First-principles data

1. COOH on the Rh(111) surface at a hexafluoroacetylacetonate precoverage of 1.3 nm⁻², 1.57 nm² cell, hfac: hexafluoroacetylacetonate: rev-vdW-DF2 nearest-neighbour O_ads–Rh_surf distance 2.15 Å, nearest-neighbour C_ads–Rh_surf distance 1.98 Å, maximum O-C bond length within the adsorbate 1.31 Å, O–H bond distance in the adsorbate 1.00 Å